DFT results

α-Al$_{2}$O$_{3}$ (space group R$\bar{3}$c, rhombohedral), Al-site Co, spin magnetic moments of 2 and 3 μB in charge states 0 and -1, respectively, metastable in charge state 0; r2SCAN (remark: a lower electronic state was found); ΔQ (0/-1): 1.49 amu^½ Å; maximum atomic displacement between charge states 0 and -1: 0.14 Å